{"compound": "Al2ZnTa", "space_group": "P4/mmm", "method": "WC", "electronic DOS in a window of about ±0.2 eV centered on the Fermi energy [states/eV per atom]": 0.441, "average electron speed at the Fermi level [10⁵ m/s]": 6.010, "G_VRH [GPa]": 81.74, "Hill-averaged Young's modulus [GPa]": 204.7, "ΔE relative to I4/mmm [meV/atom]": 18.67, "Poisson's ratio (Hill)": 0.252}
{"compound": "C15 ZrFe2", "space_group": "Fd-3m", "method": "r2SCAN", "electronic DOS in a window of about ±0.2 eV centered on the Fermi energy [states/eV per atom]": 0.536, "spin polarization around the Fermi energy [%]": 0.34, "max. atomic spin moment ms [μB]": 2.249, "experimental value": "ordered moment 1.56 μB (MgCu2 type, for Fe)"}
{"compound": "Mo2WNb", "space_group": "Fm-3m", "method": "revTPSS", "volume [Å³/atom]": 16.0}
{"compound": "GaY", "space_group": "Cmcm", "method": "PBEsol", "electronic DOS in a window of about ±0.2 eV centered on the Fermi energy [states/eV per atom]": 0.857, "average electron speed at the Fermi level [10⁵ m/s]": 2.978}
{"compound": "NiMnCsCl6", "space_group": "P312", "method": "PBEsol", "theoretical electronic band gap [eV]": 0.00}
{"compound": "AlIn3N3As", "space_group": "Pm", "system": "+2.4% (100) biaxial strain, out-of-plane dimension fixed", "method": "r2SCAN", "strain energy [meV/atom]": 15.47, "average in-plane stress (tensile positive) [GPa]": 5.970}
{"compound": "NbAg2", "space_group": "Immm", "method": "MACE-MPA-0 (machine-learned potential)", "formation enthalpy [eV/atom]": 0.26}
{"compound": "Tl3TeO3F3", "space_group": "R3", "method": "r2SCAN", "average electron effective mass [m0]": 0.77}